When triclinic Bi₄Zn₃NiSc in P1 is calculated with r2SCAN+rVV10, the formation energy is -0.2 eV/atom.